Computed values

a learned potential, on a structure that the potential relaxed and DFT didn't predicts that Pb₂HfSe₄ (#55) has a volume of the MLFF-optimized structure without DFT optimization of 27.54 Å³ per atom, a formation energy from a machine-learning potential on its own relaxed structure without DFT relaxation of -0.928 eV atom⁻¹ and a ΔE_MLIP vs. competing phases (MLIP-relaxed, not DFT-relaxed) of 32 meV per atom.